{"compound": "a-HfO2–crystalline Ta3TiC4 interface", "method": "r²SCAN", "remark": "a learned potential made the glass; this method failed its lab check", "effective work function [eV]": 3.885}
{"compound": "a-Al2O3–largely disordered BaIr interface, with 2 O/nm² at the interface", "method": "r²SCAN", "remark": "a learned potential made the glass; this method failed its lab check", "effective work function [eV]": 3.420}